At the PBE0 level, the (0 1 0) surface of orthorhombic BaH2 (6.2 Å thick layer) shows a calculated smallest direct gap of 3.960 eV.
According to DFT (PBEsol), trigonal SSeTi [No. 156] (remark: doubtful: it includes the strain energy of another functional's geometry) has a formation energy of -1.26 eV per atom.
At the DFT (PBEsol) level, the (1 1 1) surface of cubic EuF2 (6.6 Å thick layer) shows a largest spin moment on one atom of 6.658 μB.
At the DFT (r2SCAN) level, V substituting for Mo in Sr2ZnMoO6 [I4/m] (1 in 4) shows a lattice constant a of 5.544 Å, a lattice constant c of 7.950 Å, a mean distance from the doped site to its 6 nearest neighbours of 1.881 Å and a change in volume per atom of -1.502 %.
According to DFT (PBE), monoclinic Ge3Hf2N8Sn [No. 6] has a mean distance from Hf to its 4 nearest neighbours of 2.029 Å.
According to PBE+U, a Mo-for-Ta substitution in tetragonal AgCu2Se4Ta [No. 111] (1/4 substitution) has a net spin moment of the cell of 1 μB and a largest spin moment on one atom of 0.687 μB.
At the SevenNet-l3i5 (machine-learned potential) level, a N-for-O substitution (next to 4 La) in cubic La2O7Zr2 [No. 227] (1/28 substitution) shows a substitution energy of 5.14 eV.
According to SevenNet-0 (machine-learned potential), trigonal AlF9Ga2 [No. 164] has a formation energy of -2.87 eV per atom.
At the PW91 level, a B-for-C substitution in minrecordite (C2CaO6Zn) (1/8 substitution) (remark: doubtful: it includes the strain energy of another functional's geometry) shows a substitution energy of -0.80 eV.
According to LDA+U, the (10-11) surface of trigonal O2Ti [No. 152] (3.9 Å thick layer) has an electron affinity of 4.58 eV. When O2Ti (phase not stated) is measured, the electron affinity is 4.2 eV (approximate, solar cell photoanode).
At the DFT (LDA) level, rock-salt BrRb [No. 225] shows a calculated smallest direct gap of 4.307 eV. Experimentally, it has a band gap of 7.2 eV (rock salt, mostly low-temperature values).
At the DFT (PBEsol) level, a Cl-for-Te substitution in monoclinic BaSeTe [No. 9] (doped with 25% chlorine) shows a calculated gap between filled and empty levels of 0.000 eV.